a V_O+2H complex in a-GaZnO (Ga:Zn = 5:1) (mean over sites) was studied in DD-PBE0 + transition-state theory with r²SCAN prefactors (remark: a learned potential made the glass; not checked against measurements), where its log10 of the hop rate (s⁻¹) for the lowest-barrier H jump between metal atoms, charge state 0, 100 °C equals 0.7, its log10 of the hop rate (s⁻¹) for the lowest-barrier H jump between metal atoms, charge state 0, 250 °C equals 4.2 and its log10 of the hop rate (s⁻¹) for the lowest-barrier H jump between metal atoms, charge state 0, 400 °C equals 6.1.
Within HISS + transition-state theory with r²SCAN prefactors, an O vacancy holding two H in amorphous In-Ga-Zn oxide (In:Ga:Zn = 1:4:1) (mean over sites) (remark: a learned potential made the glass; not checked against measurements) is found to have a log₁₀(k/s⁻¹), 2 M–H → M–H + hydroxyl via the lowest barrier, charge state 0, 100 °C of -3.6, a log₁₀(k/s⁻¹), 2 M–H → M–H + hydroxyl via the lowest barrier, charge state 0, 250 °C of 1.2 and a log₁₀(k/s⁻¹), 2 M–H → M–H + hydroxyl via the lowest barrier, charge state 0, 400 °C of 3.9.
H interstitial in amorphous Ga-Zn-O (Ga:Zn = 1:5) (mean over sites) was studied in DD-PBE0 + transition-state theory with r²SCAN prefactors (remark: a learned potential made the glass; not checked against measurements), where its log10 of the hop rate (s⁻¹) for the lowest-barrier H jump between metal atoms, charge state -1, 100 °C equals 2.1, its log10 of the hop rate (s⁻¹) for the lowest-barrier H jump between metal atoms, charge state -1, 250 °C equals 5.2 and its log10 of the hop rate (s⁻¹) for the lowest-barrier H jump between metal atoms, charge state -1, 400 °C equals 7.0.
Within HSE06 + transition-state theory with r²SCAN prefactors, hydrogen interstitial (H_i) in a-In-Ga-Zn-O with In:Ga:Zn = 2:1:3 (mean over sites) (remark: a learned potential made the glass; not checked against measurements; in r2SCAN it would probably ionise first at some sites) is found to have a log10 of the hop rate (s⁻¹) for the lowest-barrier H jump between metal atoms, charge state -1, 100 °C of 3.0, a log10 of the hop rate (s⁻¹) for the lowest-barrier H jump between metal atoms, charge state -1, 250 °C of 6.0 and a log10 of the hop rate (s⁻¹) for the lowest-barrier H jump between metal atoms, charge state -1, 400 °C of 7.6.
Within DD-PBE0 + transition-state theory with r²SCAN prefactors, an O vacancy holding one H in amorphous InGaZnO4 (cooled at 3 K/ps) (mean over sites) (remark: a learned potential made the glass; not checked against measurements; in r2SCAN it would probably ionise first at some sites) is found to have a log10 of the hop rate (s⁻¹) for the lowest-barrier H jump between metal atoms, charge state +1, 100 °C of -10.0, a log10 of the hop rate (s⁻¹) for the lowest-barrier H jump between metal atoms, charge state +1, 250 °C of -3.2 and a log10 of the hop rate (s⁻¹) for the lowest-barrier H jump between metal atoms, charge state +1, 400 °C of 0.5.
Within r²SCAN + transition-state theory, H interstitial in amorphous Ga-Zn-O (Ga:Zn = 1:1) (mean over sites) (remark: a learned potential made the glass; not checked against measurements) is found to have a log10 of the proton hop rate (s⁻¹) to another O, lowest-barrier hop, charge state +1, 100 °C of 4.4, a log10 of the proton hop rate (s⁻¹) to another O, lowest-barrier hop, charge state +1, 250 °C of 6.8 and a log10 of the proton hop rate (s⁻¹) to another O, lowest-barrier hop, charge state +1, 400 °C of 8.2.
Within HSE06 (relaxed in HSE06) + transition-state theory with r²SCAN prefactors, a V_O+2H complex in a-InZnO (In:Zn = 1:3) (mean over sites) (remark: a learned potential made the glass; not checked against measurements; in r2SCAN it would probably ionise first at some sites; a larger cell would probably lower r2SCAN's barrier at most sites) is found to have a log10 rate constant (s⁻¹) for the lowest-barrier formation of H₂ from two metal-bound H, q = 0, T = 100 °C of -2.8, a log10 rate constant (s⁻¹) for the lowest-barrier formation of H₂ from two metal-bound H, q = 0, T = 250 °C of 1.8 and a log10 rate constant (s⁻¹) for the lowest-barrier formation of H₂ from two metal-bound H, q = 0, T = 400 °C of 4.4.
Within r²SCAN + transition-state theory, a V_O filled by one H in amorphous In-Zn-O, In:Zn = 1:2 (mean over sites) (remark: a learned potential made the glass; not checked against measurements; in r2SCAN it would probably ionise first at some sites) is found to have a log10 of the hop rate (s⁻¹) for the lowest-barrier H jump between metal atoms, charge state +1, 100 °C of -8.0, a log10 of the hop rate (s⁻¹) for the lowest-barrier H jump between metal atoms, charge state +1, 250 °C of -1.8 and a log10 of the hop rate (s⁻¹) for the lowest-barrier H jump between metal atoms, charge state +1, 400 °C of 1.6.
Within r²SCAN + transition-state theory, hydrogen interstitial in a-Ga₂O₃ (mean over sites) (remark: a learned potential made the glass; not checked against measurements; in r2SCAN it would probably ionise first at some sites) is found to have a log10 of the hop rate (s⁻¹) for the lowest-barrier H jump between metal atoms, charge state -1, 100 °C of 1.4, a log10 of the hop rate (s⁻¹) for the lowest-barrier H jump between metal atoms, charge state -1, 250 °C of 4.8 and a log10 of the hop rate (s⁻¹) for the lowest-barrier H jump between metal atoms, charge state -1, 400 °C of 6.6.
hydrogen interstitial (H_i) in a-In-Ga-Zn-O with In:Ga:Zn = 1:1:4 (mean over sites) was studied in HSE06 (relaxed in HSE06) + transition-state theory with r²SCAN prefactors (remark: a learned potential made the glass; not checked against measurements; in r2SCAN it would probably ionise first at some sites), where its log10 of the hop rate (s⁻¹) for the lowest-barrier H jump between metal atoms, charge state -1, 100 °C equals 3.4, its log10 of the hop rate (s⁻¹) for the lowest-barrier H jump between metal atoms, charge state -1, 250 °C equals 6.1 and its log10 of the hop rate (s⁻¹) for the lowest-barrier H jump between metal atoms, charge state -1, 400 °C equals 7.6.
Within r²SCAN + transition-state theory, V_O containing one H in amorphous In_10Ga_1Zn_1O_x (mean over sites) (remark: a learned potential made the glass; not checked against measurements; in r2SCAN it would probably ionise first at some sites) is found to have a log10 of the hop rate (s⁻¹) for the lowest-barrier H jump between metal atoms, charge state +1, 100 °C of -8.6, a log10 of the hop rate (s⁻¹) for the lowest-barrier H jump between metal atoms, charge state +1, 250 °C of -2.3 and a log10 of the hop rate (s⁻¹) for the lowest-barrier H jump between metal atoms, charge state +1, 400 °C of 1.2.
Within r²SCAN + transition-state theory, a V_O filled by one H in amorphous In-Ga-O, In:Ga = 2:1 (mean over sites) (remark: a learned potential made the glass; not checked against measurements; in r2SCAN it would probably ionise first at some sites) is found to have a log10 of the hop rate (s⁻¹) for the lowest-barrier H jump between metal atoms, charge state +1, 100 °C of -9.9, a log10 of the hop rate (s⁻¹) for the lowest-barrier H jump between metal atoms, charge state +1, 250 °C of -3.2 and a log10 of the hop rate (s⁻¹) for the lowest-barrier H jump between metal atoms, charge state +1, 400 °C of 0.5.